We ran r2SCAN meta-GGA on interstitial H near the interface of amorphous HfO2 on amorphous InGa3Zn2O8 (6.0 Å into the amorphous HfO2 from interface 2, bonded to 1 O at charge +1, bonded to 2 Hf at charge -1) (remark: one site in one model; a metastable level in HSE06; the same calculation in HSE06 missed its lab check) and found that its transition level above valence band of amorphous InGa3Zn2O8 (0/-1) is 0.93 eV.

We ran HISS on N-decorated O vacancy near the interface of amorphous Al₂O₃ on amorphous InGa₃Zn₂O₈ (2.6 Å into the amorphous InGa3Zn2O8 from interface 1) (remark: one site in one model; a metastable level in HSE06; the same calculation in HSE06 missed its lab check) and found that its transition level above valence band of amorphous InGa3Zn2O8 (0/-1) is 2.74 eV.